Simulation summary

Sn3S5Se (space group R3) | r²SCANh | theoretical direct band gap: 2.276 eV
CsClI6 (space group R-3m) | HSE06 hybrid DFT | theoretical bandgap energy: 1.75 eV
MgYCuP2 (space group Cm) | r²SCAN+D3(BJ)-ATM | volume: 18.6 A^3/atom
NbRu2Zn (space group Fm-3m), at 10 GPa | PET-MAD-S 1.6 (machine-learned potential) | volume: 13.9 A^3/atom
CaMgAu2 (space group P4/mmm), +3.6% shear strain between [100] and [001] | HISS | softest optical mode frequency at q = 0 (negative if unstable): 58.66 cm^-1
Si5Ge3Sn2 (space group R3m), at 4 GPa | r2SCAN meta-GGA | near-Fermi-level density of states (DOS, window half-width ≈ 0.2 eV): 0.061 states/eV per atom
LaMo2Si2C (space group P4/mmm) | HSE12s | theoretical bandgap energy: 0.00 eV
SrMg3Cu2 (space group P6/mmm) | HSE12 | near-Fermi-level density of states (DOS, window half-width ≈ 0.2 eV): 0.477 states/eV per atom
RbLiZnS2 (space group C2/c) | optB88-vdW | ΔE_f: -1.28 eV per atom
AuCoS2 (space group R-3m) | DFT (PBEsol) | volume: 16.3 A^3/atom
ordered AlAs0.8Sb0.2 (space group I-4), -1.6% [001] uniaxial strain | r2SCAN meta-GGA | volume: 23.9 A^3/atom
δ-AuSn (space group P63/mmc), -1% [0001] uniaxial strain | r2SCAN meta-GGA | cell parameter a: 4.371 Å | c lattice constant: 5.526 Å | volumetric mass density: 11.47 g cm⁻³ | mean nearest-neighbor separation: 2.820 Å | shortest bond length from Au to its first coordination sphere: 2.763 Å | maximum distance from Au to its first-shell neighbors: 2.877 Å [experiment: unstrained AuSn (NiAs type, P63/mmc): a = 4.32, c = 5.52 Å; unstrained AuSn (P63/mmc): density 11.833 g/cm³ (287.8 K, specific gravity of alloy at this composition)]
BaSrSeSO8 (space group P3m1) | MACE-MPA-0 (machine-learned potential) | volume: 18.5 A^3/atom
CsAgO2 (space group C2/c) | AM05 (remark: doubtful) | electron band mass: 2.22 m_e
calcium dioxide (space group Immm), pressure: 2.5 GPa | HSE06 hybrid DFT | theoretical direct band gap: 4.625 eV
Rb2MgGeTe4 (space group I-42m), under biaxial strain of +1.6% in the (100) plane, other dimensions fixed | B3LYP | theoretical bandgap energy: 2.02 eV